First-principles data

C_O with added H near the a-Al2O3/a-InGa3Zn2O8 interface, at a depth of 1.0 Å in amorphous InGa3Zn2O8 from interface 1 by TASK (remark: one site in one model; a metastable level in HSE06; the passivant doesn't stay bonded at the defect; includes a wider rearrangement of the stack; its depth differs with its charge; the same calculation in HSE06 missed its lab check) → thermodynamic charge-state transition energy (+2/+1) measured from the valence band top of amorphous InGa3Zn2O8 1.55 eV